Rb2AgPa2Se6 (C2/m) by r2SCAN+rVV10 -> Pa–Se nearest-neighbor distance 2.80 Å, Ag–Se nearest-neighbor distance 2.96 Å, Rb–Se nearest-neighbor distance 3.40 Å